DFT results

Task: estimate the rev-vdW-DF2 with HSE06 band edges result for Ce on Dy's site in Dy2O3 (Ia-3) (on the 8a site with 6 O neighbours at a mean 2.28 Å, with the pure elements as reservoirs) (remark: the guest's 4f shell is frozen; not checked against measurements).
Answer: formation energy for EF in the middle of the band gap -0.21 eV and favoured charge state with the Fermi energy at the middle of the band gap 1 e

Q: What does r2SCAN on r2SCAN+rVV10 geometries give for an antipolar o-ZrO₂ (211) film (Pbca, freestanding, 5 cation layers thick) (both surfaces with 4 × (2 F in place of one O) per 91 Å² cell each, indexed to a 10.1 Å × 5.3 Å × 5.1 Å cell) (remark: not checked against measurements)?
A: The γ_surf (mean of both faces, relative to the crystal and free HF and H2O at 0 K) is -0.29 J/m^2, the total energy referenced to the monoclinic (P21/c) bulk crystal and isolated HF and H₂O at T = 0 K is -43.7 meV per cation, the parent-crystal ΔE vs. bulk monoclinic (P21/c) is 39.8 meV per cation, the ΔE per O → 2 F exchange vs. the bare slab (HF in, H₂O out, negative if favorable) is -2.184 eV and the unsigned vacuum potential jump ΔV_vac between opposite faces is 0.00 eV.

Q: What does LDA give for Si- and Ce-codoped o-HfO₂ (Pca2₁), Si at 3.12% and Ce at 3.12% of the cation sublattice (fully relaxed, single Hf₃₀SiCeO₆₄ SQS) (remark: not checked against measurements; uncertain, as one strain is very soft)?
A: The VRH bulk modulus is 227 GPa and the polycrystalline shear modulus in the Hill approximation is 110 GPa.

Task: estimate the PBEsol on rescaled r2SCAN geometries result for (0001) cleavage through a layer of substitutional Ag on Ru sites in Ru (No. 194) (1 Ag per 4 primitive in-plane unit cells (planar density 3.95 × 10¹⁴ cm⁻²), electrically neutral cell, fracture plane between layers initially 2.13 Å apart) (remark: the same calculation in r2SCAN missed its lab check).
Answer: E_seg per Ag atom (bulk → relaxed cleavage surface, negative values weaken cohesion) -1.74 eV and relative change in relaxed cleavage energy compared with the pristine crystal -18.1 %

Q: What does r2SCAN give for an H atom (neighbours Ga at 1.54 Å (which has 3 O); nearest O at 2.24 and 2.62 Å) at an O vacancy with one H 3.0 Å away (charge 0; as H on metal; the missing O was bonded to 2 Ga and 1 Zn; the metals nearest to the vacant site are Zn at 2.1 Å, In at 2.1 Å, In at 2.5 Å, Ga at 3.2 Å and Ga at 3.6 Å) in a-In–Ga–Zn–O with cation ratio In:Ga:Zn = 2:3:1 (remark: a learned potential made the glass; this form is never the stable one in HSE06)?
A: The s-projected atomic spin population (PAW sphere) is 0.002 electrons.

Task: estimate the optB88-vdW//rev-vdW-DF2 result for the reaction I2* → 2 I* on Al-terminated D023-ZrAl3(110) (remark: not checked against measurements).
Answer: reaction energy E_rxn, non-interacting separate adsorbates -2.42 eV

Task: estimate the rev-vdW-DF2 result for OH coadsorbed with acac on Mo(321) (acac preadsorbed at 1.8 nm⁻²) (1.67 nm² cell, acac: acetylacetonate) (remark: the layer has a lower arrangement that the search missed).
Answer: q_Bader(ads) -0.62 e, Δφ on adsorption -0.01 eV and ω_max of the adsorbate (harmonic) 3627 cm⁻¹

Task: estimate the DD-RSH-CAM result for a Pᵢ center in orthorhombic YF₃ (No. 62).
Answer: nearest-neighbor P-Y distance (charge state -4) 2.71 angstrom and nearest-neighbor P-Y distance (charge state -5) 2.67 angstrom

Q: What does r2SCAN give for an extra Ir atom in amorphous CaMgSi2O6 (charge 0, mean over cells) (remark: a learned potential made the glass)?
A: The Bader atomic charge of Ir at the TS of the hop is -0.20 e, the net spin moment at the migration saddle point is 1 Bohr magnetons, the Ir nearest-neighbor distance at the top of the migration barrier is 2.00 angstrom and the strain energy of the glass at the transition state of migration is 2.88 eV.

Task: estimate the r2SCAN+rVV10 result for the reaction Si-Si + NH3 → Si-NH2 + H-Si of one molecule with one Si-Si bond in silicon-rich hydrogenated amorphous silicon nitride (SiN:H) with 13% H (modelled as Si52N56H16) (at one 2.34 Å bond picked as typical, with the attacked Si bonded to 3 N and 1 Si, and the leaving Si to 2 N and 2 Si at angles of 98°, 118° and 121° to the bond) (remark: barely checked against measurements; the glass is a bond-switching model; other bonds change too; probably about 0.2 eV too low, to judge by coupled cluster on molecules; includes the molecule's move from another atom, where it may react more easily; leaves out any barrier to the bond's final parting).
Answer: barrier to reaction from the molecule's energetically most favourable state beside the bond 1.35 eV

Task: estimate the r2SCAN molecular dynamics result for the W recoil in WSe₂ (2H, atom with 6 Se neighbours, 150-atom supercell, 0 K, lattice constants from r2SCAN+rVV10, PKA direction ≈3° from [101̄0], 65° from the direction to a bonded neighbour, path passing 1.5 Å from the W atom 2.9 Å along it, one MD run with a 29.7 eV PKA).
Answer: recoil atom displacement after 97.07 fs 2.59 angstrom, recoil atom displacement after 145.83 fs 2.73 angstrom, recoil atom displacement after 212.35 fs 2.96 angstrom, recoil atom displacement after 317.51 fs 3.07 angstrom, recoil atom displacement after 469.41 fs 2.65 angstrom and recoil atom displacement after 707.26 fs 2.84 angstrom

Q: What does r2SCAN with HSE06 band edges give for a Pd_{Al} center in zinc-blende AlP (remark: less sure for a partly filled d or f shell; a charge may not be stable)?
A: The trap level Et − Ev (1-/2-) is 2.10 eV and the trap depth Ec − Et (1-/2-) is 0.18 eV.

Task: estimate the ωB97M-V/SMD//B3LYP-D4 result for the aqueous cleavage of the Si-O bond of Si(OSiH3)(OH)2-OH (a cluster model of SiO2) by HO2⁻ (keeping its O-O bond) (3 further explicit waters, etchant at 1 mol/L, associative path) (remark: this method missed its lab check).
Answer: Δ‡G at 25 °C (greatest increase from the reactants or any preceding local minimum) 71.0 kJ/mol, log10 of the Eyring rate constant per bond (s⁻¹) at 25 °C and 1 M etchant 0.4 and base-10 logarithm of the second-order rate constant per bond in L/(mol·s) from the Eyring equation at 25 °C and infinite dilution 3.2

Q: What does r2SCAN+rVV10 give for the band of the symmetric C-H stretch of CH3 bonded to Si (2 modes per cell) at the reacting site after the step SiMe3* → SiMe2* + Me* (earlier: SiMe3(NMe2) dissociates at its bond to NMe2) on Al(111) (clean) (in-plane cell area of 1.1 nm²) (remark: such values missed their lab check in r2SCAN+rVV10; the product may have lower forms)?
A: The intensity-weighted average harmonic wavenumber is 2989 cm⁻¹, the Morse-corrected vibrational frequency is 2858 cm⁻¹ and the harmonic frequency with H replaced by D is 2145 cm⁻¹.

Task: estimate the DD-PBE0 + transition-state theory with r2SCAN prefactors result for amorphous In₂O₃ containing one interstitial H₂ molecule (mean over sites beside voids) (remark: a learned potential made the glass; not checked against measurements).
Answer: log₁₀(k/s⁻¹) of the lowest-barrier H₂ migration hop at 100 °C, q = 0 2.9, log₁₀(k/s⁻¹) of the lowest-barrier H₂ migration hop at 250 °C, q = 0 5.6 and log₁₀(k/s⁻¹) of the lowest-barrier H₂ migration hop at 400 °C, q = 0 7.1

Task: estimate the r2SCAN result for C_O-F complex near the a-SiO₂/a-InGaZnO₄ interface (5.4 Å from interface 1 on the amorphous InGaZnO₄ side) (remark: one site in one model; shallow levels aren't counted; includes a wider rearrangement of the stack).
Answer: charge state stable throughout the band gap of amorphous InGaZnO₄ 5 e